Computed values

* SiO2(101) (α-cristobalite, 4.9 single silanols/nm²), band of the O-H stretch of OH bonded to Si (one mode per cell) at the reacting site after the step O-HfI3* + H → O-HfI2* + HI (earlier: HfI4 binds at O-H and loses I as HI), cell area 1.6 nm²: PBEsol (remark: such values missed their lab check in r2SCAN+rVV10; the product may have lower forms) harmonic wavenumber 3695 cm-1